First-principles data

R3m InGaZnO4 with 11.1% of the In atoms replaced by W (1.4×10²¹ cm⁻³), crystalline, Ga and Zn in distinct layers, ordered neutral dopants, lattice constants fixed at pristine r2SCAN values, dopant site symmetry m, SOC neglected
functional: r2SCAN
remark: not checked against measurements
calculated forbidden energy gap of the dopant-free host: 1.749 eV

F-43m 3C-SiC with 1.56% Bi occupancy of the Si site (7.6×10²⁰ cm⁻³), neutral dopants in a periodic supercell, undoped r2SCAN lattice parameters, without SOC
functional: TASK on r2SCAN geometries
remark: not checked against measurements
calculated forbidden energy gap of the dopant-free host: 1.990 eV

R3m InGaZnO4 with 11.1% of the Zn atoms replaced by Sn (1.4×10²¹ cm⁻³), layered Ga/Zn ordering, periodically repeated neutral impurities, r2SCAN lattice of the pure host crystal, spin-orbit coupling not included
functional: HSE06 on r2SCAN geometries
remark: not checked against measurements
calculated forbidden energy gap of the dopant-free host: 2.995 eV

hexagonal 2H-MoS2 (P63/mmc) with Mo sites 4.17% occupied by Nb (7.7×10²⁰ dopants/cm³), layered bulk, periodic dopants (q = 0), undoped r2SCAN+rVV10 cell, w/o SOC
functional: LAK on r2SCAN+rVV10 geometries
remark: not checked against measurements
calculated forbidden energy gap of the dopant-free host: 1.080 eV